Calculated properties

bare NiSi(010) surface, indexed in Pnma with b as the shortest axis, reaction [C4H9S]* + HfCl4 → Cl* + [C4H9S]HfCl3 at a full inhibitor layer of butanethiol (bound by BuSH → C4H9S* + H*; 4.4 per nm²), less one molecule per cell,, cell footprint 1.13 nm², gas pressure set to 10 Pa
functional: transition-state theory on rev-vdW-DF2//r2SCAN+rVV10
remark: not checked against measurements; from a constrained structure, not a true saddle; the reference layer relaxed to a lower form; the slab has a lower form; with estimated vibrations
Arrhenius activation energy of the reaction from the adsorbed state (250 °C): 0.58 eV
log10 of the rate constant of the reaction from the adsorbed state in s⁻¹ (250 °C): 7.5
log10 of the reaction probability per collision (250 °C): -7.4

amorphous SiO2 with 4.1 OH/nm², reaction O-H* + Hf(NMe2)4 → O-Hf(NMe2)3* + HNMe2 (Hf(NMe2)4 = tetrakis(dimethylamido)hafnium) at a full inhibitor layer of trimethoxy(phenyl)silane (bound by SiPh(OMe)3 + H* → SiC8H11O2* + CH4O; 2.1 per nm²), cell footprint 1.45 nm², gas pressure set to 10 Pa
functional: transition-state theory on r2SCAN+rVV10
remark: not checked against measurements; one patch of a glass that a learned potential made; the slab has a lower form; the top may be a constrained point on the way into the layer; with estimated vibrations
Arrhenius activation energy of the reaction from the adsorbed state (250 °C): 0.52 eV
log10 of the prefactor of the reaction from the adsorbed state in s⁻¹ (250 °C): 8.4
log10 of the rate constant of the reaction from the adsorbed state in s⁻¹ (250 °C): 3.3
log10 of the reverse rate constant in s⁻¹ (250 °C): 2.4
log10 of the reaction probability per collision (250 °C): -8.5